trigonal PbCo2Ge2 in P-3m1 | SCAN+rVV10 | atomic volume 15.7 Å³/atom
cubic Sn4Au3CuSb4 in P-43m | PBEsol | formation enthalpy -0.04 eV/atom
orthorhombic SnGaAu2Sr in Imm2 | HSE06 | lowest ω_opt(Γ) (< 0 if imaginary) 41.88 cm⁻¹
rhombohedral Al2Ga5P3Sb4 in R3m, (0001) biaxial strain, ε∥ = +3%, ε⊥ = 0 | HSE06 | computed E_gap 0.00 eV
monoclinic PtPdSr6Ba4 in C2/m | HSE06 | density of states within about 0.4 eV of the Fermi energy 0.822 states/eV per atom | largest normal-mode wavenumber at the simulation cell's Brillouin-zone center 133.6 cm⁻¹
monoclinic Cr2VTi3N6 in C2/m | PBEsol (remark: doubtful) | net magnetic moment μ 0.18 Bohr magnetons per atom
monoclinic ordered Sc0.6In0.4N in C2/m | PBEsol | lattice parameter along the a axis 10.57 angstrom | lattice parameter b 3.229 angstrom | unit-cell parameter c 7.876 angstrom | ρ 6.160 g/cm^3 | average nearest-neighbor distance 2.231 angstrom | β (conventional cell) 119.4 deg
orthorhombic AlWO4 in Cmmm, (001) biaxial strain, ε = +1% | HSE06 | density of states within about 0.2 eV of the Fermi energy 0.056 states/eV per atom | E_strained − E_unstrained 3.266 meV/atom | mean in-plane normal stress in the tension-positive convention 5.273 GPa
cubic ZnMnIn2F6 in Fm-3m | PBEsol+U | net magnetic moment μ 0.50 Bohr magnetons per atom
orthorhombic AlPO4 in Cmmm | SevenNet-l3i5 (machine-learned potential) | formation enthalpy -2.29 eV/atom [lab value: AlPO4 (phase not stated): formation enthalpy -1733.8 kJ/mol (single crystal, 298 K)]
L10 PtV, (100) biaxial strain, ε = +4.5% | HSE06 | lowest ω_opt(Γ) (< 0 if imaginary) 131.1 cm⁻¹
BaSrMgB2O6 in Cm | PBEsol | lowest ω_opt(Γ) (< 0 if imaginary) 83.25 cm⁻¹ | average high-frequency dielectric constant 3.386 | mean long-wavelength refractive index 1.840